Calculated properties

- Sc2AgAuAl2 (P3): r2SCAN+D3(BJ)-ATM electronic density of states near the Fermi level (within about 0.4 eV) 0.359 states/eV per atom
- body-centered cubic tantalum metal, Ni(Ta) center, 1 out of 32: HSE (remark: doubtful) electronic density of states near the Fermi level (within about 0.4 eV) 0.974 states/eV per atom
- Sc3Cu2Al7 (C2/m): r²SCAN electronic density of states near the Fermi level (within about 0.4 eV) 0.386 states/eV per atom
- Zr4CoPd (P4/mcc), neutral Zr(Pd) center, periodic cell with 24 atoms: r²SCAN electronic density of states near the Fermi level (within about 0.4 eV) 1.124 states/eV per atom
- Mg3Y3PdCuGa (P3): GGA-PBEsol electronic density of states near the Fermi level (within about 0.4 eV) 0.734 states/eV per atom
- Sc2TiRh5B2 (P4/mbm), C(B) center, 1 out of 8: r²SCAN electronic density of states near the Fermi level (within about 0.4 eV) 0.303 states/eV per atom
- B11 TiAg: HSEsol electronic density of states near the Fermi level (within about 0.4 eV) 0.314 states/eV per atom
- MgYRh2SnSi (C2/m): BEEF-vdW electronic density of states near the Fermi level (within about 0.4 eV) 0.482 states/eV per atom
- La2CuAl3 (P63/mmc), neutral Al interstitial, 36-atom cell: HSE electronic density of states near the Fermi level (within about 0.4 eV) 0.405 states/eV per atom
- LiPdH (P4/mmm), neutral O(i) center, periodic cell with 48 atoms: SCAN electronic density of states near the Fermi level (within about 0.4 eV) 0.133 states/eV per atom
- V12Al3Ge (Pmmm): HISS electronic density of states near the Fermi level (within about 0.4 eV) 0.842 states/eV per atom
- La3CSb (Pm-3m), Y(La) center, 1 out of 24: HISS electronic density of states near the Fermi level (within about 0.4 eV) 0.548 states/eV per atom
- Mg3AuZn8 (Cm), neutral Au(Zn) center (site 3 of 4), periodic cell with 36 atoms: HSE03 electronic density of states near the Fermi level (within about 0.4 eV) 0.212 states/eV per atom
- V15Ru (Pm-3m), Cr(V) center (site 4 of 4), 1 out of 30: HSEsol electronic density of states near the Fermi level (within about 0.4 eV) 1.104 states/eV per atom
- Pt2BiSe3 (R-3m), Sn(Bi) center, 1 out of 4: OFR2 electronic density of states near the Fermi level (within about 0.4 eV) 0.430 states/eV per atom
- HfV3N4 (Pm-3m): r²SCAN electronic density of states near the Fermi level (within about 0.4 eV) 0.845 states/eV per atom
- ScTeS (Cmcm), neutral O interstitial, 36-atom cell: optPBE-vdW electronic density of states near the Fermi level (within about 0.4 eV) 0.232 states/eV per atom
- PtPdF5 (C2/c), neutral Pt(Pd) center, periodic cell with 28 atoms: vdW-DF3-opt1 electronic density of states near the Fermi level (within about 0.4 eV) 0.428 states/eV per atom
- V2MoAu (P4/mmm), neutral Va(V) center, periodic cell with 32 atoms: r²SCAN electronic density of states near the Fermi level (within about 0.4 eV) 1.038 states/eV per atom
- Co5Ni4 (I4/mmm): N12 electronic density of states near the Fermi level (within about 0.4 eV) 1.165 states/eV per atom, DOS spin polarization near EF -59.99 %, maximum local spin moment 1.594 μ_B
- palladium silicide (Pd2Si) (P31m), Ca(Pd) center (4-fold site), 1 out of 18: HSE electronic density of states near the Fermi level (within about 0.4 eV) 0.198 states/eV per atom
- Ca2Cu4ZnGe3 (P-4m2), neutral Vac(Ge) center (5-fold site), periodic cell with 30 atoms: HSE electronic density of states near the Fermi level (within about 0.4 eV) 0.325 states/eV per atom
- Pd13In3 (Amm2), Cd(In) center (next to 1 In and 11 Pd), 1 out of 6: r²SCAN electronic density of states near the Fermi level (within about 0.4 eV) 0.784 states/eV per atom
- Nb23ReAl8 (I-4m2): rSCAN electronic density of states near the Fermi level (within about 0.4 eV) 1.126 states/eV per atom